amorphous In-Ga oxide (In:Ga = 1:5), O atom (bonded to 1 In and 2 Ga; 2.74 Å from the defect) at interstitial H (charge +1; as a hydroxyl; nearest metals Ga at 2.4 Å, In at 2.6 Å, Ga at 2.7 Å, Ga at 2.9 Å and Ga at 3.0 Å) by LAK on r²SCAN geometries (remark: such values missed their lab check; a learned potential made the glass) → quadrupole coupling C_Q of ¹⁷O 4.79 MHz
amorphous InGaZnO_x (In/Ga/Zn molar ratio 2/3/1), In atom (bonded to 6 O; 3.41 Å from the defect) at interstitial H (charge +1; as a hydroxyl; nearest metals Ga at 2.4 Å, Ga at 2.5 Å, Ga at 2.9 Å, Ga at 2.9 Å and In at 3.4 Å) by HSE06 on r²SCAN geometries (remark: such values missed their lab check, which had only other elements; a learned potential made the glass) → quadrupole coupling C_Q of ¹¹⁵In 158 MHz
ordered Hf0.5Zr0.5O2 (Pc, No. 7), nearest-neighbor Y(Zr)–F(O) pair, polar orthorhombic phase, Hf and Zr in alternate (001) planes, charge -1, spin 1/2, on the O site with 1 Hf and 2 Zr at a mean 2.11 Å, about C1 symmetry, nucleus: Hf with 7 O at 2.05 to 2.25 Å, 3.24 Å from the atom with the most spin by PBEsol on HSE06 geometries (remark: hardly checked against measurements for such a metal; this charge is never the stable one; the isotropic part lacks core polarization) → isotropic ¹⁷⁷Hf hyperfine coupling a -4.10 MHz, axial ¹⁷⁷Hf hyperfine coupling b (A∥ = a + 2b) 2.88 MHz
dried amorphous SiO2, with strained, exposed Si and 1.4 free OH per nm², C atom (in C6H16HfN2; bonded to 3 H and N; C-N 1.44 Å) of reacted Hf(NEtMe)4 (split into C6H16HfN2 (on O and Si) and 2 × C3H8N (on Si)), coverage 0.69 per nm² by HSE06 ΔSCF on r²SCAN+rVV10 geometries (remark: not checked against measurements; one small patch, and a learned potential made the glass; the surface is metastable, as it has a lower form; other products may be lower) → core-level C 1s binding-energy shift (relative to C bonded to 3 H and N in gaseous Hf(NEtMe)4, a mean over 4 such atoms) 0.50 eV
non-crystalline Ga-Zn oxide of metal composition Ga:Zn = 1:2, O atom (bonded to 1 Ga and 3 Zn; 3.95 Å from the defect) at interstitial H (charge +1; as a hydroxyl; nearest metals Zn at 2.3 Å, Zn at 2.4 Å, Ga at 2.6 Å, Zn at 2.7 Å and Zn at 3.1 Å) by HSE06 on r²SCAN geometries (remark: such values missed their lab check; a learned potential made the glass; includes a lasting rearrangement of the glass; the sign means little, as η is near 1) → quadrupole coupling C_Q of ¹⁷O -2.65 MHz
beta-Ga2O3 (C2/m, No. 12), nearest-neighbor In(Ga)–Fe(Ga) pair, charge 0, spin 5/2, on the Ga site with 6 O at a mean 2.00 Å and the Ga site with 6 O at a mean 2.00 Å, about C1 symmetry, nucleus: Ga with 4 O at 1.82 to 1.85 Å, 3.35 Å from the atom with the most spin by HSE → quadrupole coupling eQVzz/h of ⁶⁹Ga 12.9 MHz, field-gradient asymmetry η 0.72, net spin on the atom (in its Voronoi cell) 0.007 electrons, net s spin on the atom (in its PAW sphere) 0.002 electrons, net p spin on the atom (in its PAW sphere) 0.004 electrons, net d spin on the atom (in its PAW sphere) 0.003 electrons
Ge(100)-p(2×2) (clean, buckled dimers), C atom (bonded to H, C and 2 Co) of intact adsorbed dicobalt hexacarbonyl tert-butylacetylene, surface coverage 0.78 nm⁻² by PBEsol ΔSCF on r²SCAN+rVV10 geometries (remark: its lab check passed, but had no case like this; partly dissociated, with a bond stretched by over 18%; less sure, as electrons probably drifted into a level that the hole pulls down) → core-level C 1s binding energy (from the vacuum level of the adsorbate-free surface, calibrated to one measured line) 288.83 eV
aqueous conversion of [Ga(C2H3O2)3(H2O)3] (octahedral, singlet, ligand bound by 3 carboxyl O) to [Ga(C2H3O2)3(H2O)2] (octahedral, singlet, ligand bound by 4 carboxyl O), balanced by liquid water; ligand, in any protonation state: acetate by ωB97M-V/SMD//B3LYP-D4 with 12 explicit outer waters and a learned potential's vibrations (remark: not checked against measurements; unsure by about 10 kJ/mol) → standard Gibbs energy change at 25 °C 11.0 kJ/mol
beta-Si3N4 (P63/m), C on Si's site next to C on Si's site, net spin 0 μB at charge 0 and 1 μB at charge -1, in a metastable form at charge 0 by HSE (remark: one charge is never the lowest (negative U); the pair isn't bound at some charges) → transition level above valence band (0/-1) 2.95 eV, transition level below conduction band (0/-1) 2.82 eV
amorphous In-Ga oxide (In:Ga = 1:1), Ga atom (with a share of the trapped electrons; neighbours O at 1.89, 1.93 and 1.96 Å; nearest metal In at 2.77 Å; 1.69 Å from the defect) at an O vacancy with one H 3.2 Å away (charge -1; as H on metal; the missing O was bonded to 3 In and 1 Ga; the metals nearest to the vacant site are Ga at 1.7 Å, In at 1.8 Å, In at 2.5 Å, Ga at 3.6 Å and Ga at 3.7 Å) by HSE06 on r²SCAN geometries (remark: such values missed their lab check; a learned potential made the glass; metals trap two of the electrons, and in HSE06 such forms are almost never as stable as charge +1) → quadrupole coupling C_Q of ⁷¹Ga -27.6 MHz, field-gradient asymmetry η 0.11
aqueous oxidation of the Ge-Si bond of Ge(OH)2-Si on an edge of a ten-atom cage cut from silicon and capped with H, as on a (100) face, with Si elsewhere (a cluster model of SiGe) by HO2⁻, stepwise oxidative pathway, 1 M etchant, 3 added explicit waters by r²SCAN-D4/SMD//B3LYP-D4 (remark: this method missed its lab check; ωB97M-V's barriers for Ge and SiGe are far above those from measured etch rates) → Gibbs energy barrier at 25 °C (largest rise from the reactants or any minimum reached first) 28.8 kJ/mol, log10 of the Eyring rate per bond in s⁻¹ (25 °C, 1 mol/L of etchant) 7.8
reaction Al(iPr-amd)(CH3)* → Al(CH3)* + iPr-amd* on Co(0001), iPr-amd: N,N'-diisopropylacetamidinate by harmonic transition-state theory on RPBE//rev-vdW-DF2 → log10 of the forward rate constant in s⁻¹ (200 °C) 2.5, log10 of the forward rate constant in s⁻¹ (300 °C) 4.2, log10 of the forward rate constant in s⁻¹ (400 °C) 5.4, log10 of the backward rate constant in s⁻¹ (300 °C, per site at unit coverages) 7.2